First-principles data

trigonal CaIrPtO6 (calcium iridium platinum oxide) [P312, No. 149] by DFT-r2SCAN → length of lattice vector a 5.212 Å, cell length c 4.940 Å, mass density 7.476 g/cc, mean nearest-neighbour distance 1.994 Å
triclinic ordered Mo0.5W0.5V4 [P-1, No. 2] by DFT-PBEsol → average volume per atom 13.4 Å^3/atom
cubic Hf3TaO (hafnium tantalum oxide) [Pm-3m, No. 221], +1.5% [110] uniaxial strain by PET-OMat-S (machine-learned potential) → energy difference ΔE with respect to the unstrained lattice 2.139 meV/atom, σ_uniaxial (tensile > 0) 2.655 GPa
Al3In3P4As2 [P3m1] by DFT-PBEsol → directionally averaged hole effective mass (harmonic mean) 0.222 m₀, arithmetic mean of the Voigt and Reuss shear moduli 35.74 GPa, aggregate Young's modulus Y (VRH) 91.84 GPa, elastic stiffness c11 125.3 GPa, elastic stiffness c12 47.00 GPa
trigonal BTeF [P3m1, No. 156] by rev-vdW-DF2 → average volume per atom 19.7 Å^3/atom
Co2MnFe [P4/mmm] by DFT-HSE06 → net magnetic moment μ 2.49 μB/atom
ScRhNiZn [F-43m] by DFT-PBEsol → lowest zone-centre optic mode frequency (negative when imaginary) 162.7 1/cm
Sn2Ge3C [P3m1], -1.2% biaxial strain in the (10-10) plane by DFT-r2SCAN → density of states N(E) averaged over approximately EF ± 0.2 eV 0.091 states/eV per atom, energy difference ΔE with respect to the unstrained lattice 3.177 meV/atom, average in-plane stress (tensile positive) -1.961 GPa
monoclinic InAlSe3 (indium aluminum selenide) [Cc, No. 9] by DFT-PBEsol → average volume per atom 26.5 Å^3/atom
monoclinic In2BaCl2Br2 [C2/m, No. 12] by DFT (LDA) → calculated minimum vertical band gap 2.520 eV
cubic Ca-Cd-Ag-In compound CaCdAgIn [F-43m, No. 216] by DFT-HSE06 → calculated energy band gap 0.00 eV
cubic Ru-Ag-Zn-Sn compound RuAgZnSn [F-43m, No. 216] by DFT-PBEsol → average volume per atom 16.0 Å^3/atom